Calculated properties

aqueous cleavage of the Zn-O bond of Zn(OH)(H2O)2-OIn(OH)2(H2O) (a cluster model of an oxide of In, Ga, Zn or Sn, such as IGZO or ITO) by water, hydrolyzed in pure water, 3 more waters included explicitly by ωB97M-V/C-PCM//B3LYP-D4 (remark: this method missed its lab check; includes the metal's uptake of water; the metal may hold too few waters; forms with a further bridge, which can be much lower, were left out) -> Gibbs energy of the reactant complex relative to the separated reactants (25 °C) -15.6 kJ/mol, Gibbs energy of the transition state relative to the separated reactants (Zn-O breaks, 25 °C) 29.8 kJ/mol, Gibbs energy of the product complex relative to the separated reactants (25 °C) 7.7 kJ/mol
water attack facilitated by H$_3$PO$_4$(aq) on the SiN_x model cluster Si(NH$_2$)$_3$-NHSi(NH$_2$)$_3$ with rupture of the Si–N bond, 3 additional explicit water molecules, 1 M etchant, associative mechanism by r2SCAN-D4/SMD//B3LYP-D4 (remark: this method missed its lab check) -> Gibbs energy of the reactant complex relative to the separated reactants (25 °C) -44.9 kJ/mol, Gibbs energy of the first transition state relative to the separated reactants (Si-O forms, 25 °C) -14.0 kJ/mol, Gibbs energy of the first intermediate relative to the separated reactants (adduct, 25 °C) -37.5 kJ/mol, Gibbs energy of the second intermediate relative to the separated reactants (adduct, 25 °C) -46.9 kJ/mol, Gibbs energy of the third transition state relative to the separated reactants (H transfer, 25 °C) -43.8 kJ/mol, Gibbs energy of the third intermediate relative to the separated reactants (adduct, 25 °C) -71.2 kJ/mol
reaction of SiF$_3$-NHSiH$_3$ (SiN cluster model) with liquid water to break the Si-N bond, microsolvated by 3 additional waters, in pure water, associative channel by LC-ωPBE-D3(BJ)/SMD//B3LYP-D4 (remark: this method missed its lab check) -> Gibbs energy of the reactant complex relative to the separated reactants (25 °C) 18.8 kJ/mol, Gibbs energy of the first transition state relative to the separated reactants (Si-O forms, 25 °C) 29.0 kJ/mol, Gibbs energy of the first intermediate relative to the separated reactants (adduct, 25 °C) 1.1 kJ/mol, Gibbs energy of the second intermediate relative to the separated reactants (adduct, 25 °C) 10.0 kJ/mol, Gibbs energy of the third transition state relative to the separated reactants (H transfer, 25 °C) 7.9 kJ/mol, Gibbs energy of the third intermediate relative to the separated reactants (adduct, 25 °C) -20.5 kJ/mol
aqueous cleavage of the Sn-O bond of Sn(OH)3-OSn(OH)2CH3 (a cluster model of a tin-oxo resist) by F⁻, pathway with the entering group first bound to the metal, at 1 M etchant with 3 more explicit waters by ωB97M-V/C-PCM//B3LYP-D4 (remark: this method missed its lab check; includes the metal's uptake of water; the metal may hold too few waters; forms with a further bridge, which can be much lower, were left out) -> Gibbs energy of the reactant complex relative to the separated reactants (25 °C) -34.3 kJ/mol, Gibbs energy of the first transition state relative to the separated reactants (Sn-F forms and H transfer, 25 °C) -29.9 kJ/mol, Gibbs energy of the intermediate relative to the separated reactants (with the bond whole and a new group other than water on the metal, 25 °C) -89.1 kJ/mol, Gibbs energy of the second transition state relative to the separated reactants (Sn-O breaks, 25 °C) -36.3 kJ/mol, Gibbs energy of the product complex relative to the separated reactants (25 °C) -44.1 kJ/mol
aqueous oxidation of the Si-P bond of SiH2(OH)-PH2 (a cluster model of phosphorus-doped silicon) by peracetic acid, 1 M etchant, +3 explicit H2O, multi-step oxidation by r2SCAN-D4/SMD//B3LYP-D4 (remark: this method missed its lab check) -> Gibbs energy of the reactant complex relative to the separated reactants (25 °C) 15.3 kJ/mol, Gibbs energy of the first transition state relative to the separated reactants (P-O forms and O-O breaks, 25 °C) 46.4 kJ/mol, Gibbs energy of the first intermediate relative to the separated reactants (with the bond whole after the oxidant has split, 25 °C) -287.7 kJ/mol, Gibbs energy of the second transition state relative to the separated reactants (Si-O forms, 25 °C) -267.0 kJ/mol, Gibbs energy of the second intermediate relative to the separated reactants (adduct after the oxidant has split, 25 °C) -324.2 kJ/mol, Gibbs energy of the third intermediate relative to the separated reactants (with the bond whole after the oxidant has split, 25 °C) -307.0 kJ/mol
breaking of the Ti-O bond in a cluster model of TiO$_2$, Ti(OH)$_2$F-OTi(OH)$_3$, on reaction with HF in the aqueous phase, pathway with the entering group first bound to the metal, at 1 M etchant with 3 more explicit waters by ωB97M-V/SMD//B3LYP-D4 (remark: this method missed its lab check; includes the metal's uptake of water; the metal may hold too few waters; forms with a further bridge, which can be much lower, were left out) -> Gibbs energy of the reactant complex relative to the separated reactants (25 °C) 1.1 kJ/mol, Gibbs energy of the first transition state relative to the separated reactants (Ti-F forms and H transfer, 25 °C) 14.6 kJ/mol, Gibbs energy of the first intermediate relative to the separated reactants (with the bond whole and a new group other than water on the metal, 25 °C) -34.4 kJ/mol, Gibbs energy of the second transition state relative to the separated reactants (H transfer, 25 °C) -3.7 kJ/mol, Gibbs energy of the second intermediate relative to the separated reactants (with the bond whole and a new group other than water on the metal, 25 °C) -10.8 kJ/mol, Gibbs energy of the third transition state relative to the separated reactants (Ti-O breaks, 25 °C) 13.1 kJ/mol
aqueous Ge–O bond hydrolysis in the SiGe oxide cluster model Ge(OH)$_3$-OSi(OH)$_3$, microsolvated by 3 additional waters, in pure water, associative channel by ωB97M-V/C-PCM//B3LYP-D4 (remark: this method missed its lab check) -> Gibbs energy of the reactant complex relative to the separated reactants (25 °C) 7.8 kJ/mol, Gibbs energy of the first intermediate relative to the separated reactants (adduct, 25 °C) 20.2 kJ/mol, Gibbs energy of the second intermediate relative to the separated reactants (adduct, 25 °C) 56.6 kJ/mol, Gibbs energy of the third intermediate relative to the separated reactants (adduct, 25 °C) 35.4 kJ/mol, Gibbs energy of the product complex relative to the separated reactants (25 °C) 21.4 kJ/mol
the aqueous cleavage of the Si-O bond of Si(OH)2F-OSiH3 (a cluster model of SiO2) by HF, 3 further explicit waters, etchant at 1 mol/L, associative path by r2SCAN-D4/SMD//B3LYP-D4 (remark: this method missed its lab check) -> Gibbs energy of the reactant complex relative to the separated reactants (25 °C) 10.1 kJ/mol, Gibbs energy of the first transition state relative to the separated reactants (Si-F forms and 2 H transfers, 25 °C) 34.1 kJ/mol, Gibbs energy of the first intermediate relative to the separated reactants (adduct, 25 °C) 18.5 kJ/mol, Gibbs energy of the second intermediate relative to the separated reactants (adduct, 25 °C) 30.8 kJ/mol, Gibbs energy of the third transition state relative to the separated reactants (Si-O breaks, 25 °C) 37.7 kJ/mol, Gibbs energy of the product complex relative to the separated reactants (25 °C) 8.8 kJ/mol